In6As2PSb3 (P31m) / SevenNet-l3i5 (machine-learned potential) / lowest optical phonon at the zone centre (negative if imaginary) 41.70 cm⁻¹
trigonal BaSi2, [11-20]–[0001] shear strain: +1.5% / MACE-MPA-0 (machine-learned potential) / lowest optical phonon at the zone centre (negative if imaginary) 126.5 cm⁻¹
WO3 (Pm-3m) / PET-MAD-S 1.6 (machine-learned potential) / lowest optical phonon at the zone centre (negative if imaginary) -248.5 cm⁻¹
CuFeV4O12 (P-1) / DFT (LDA) / lowest optical phonon at the zone centre (negative if imaginary) -60.17 cm⁻¹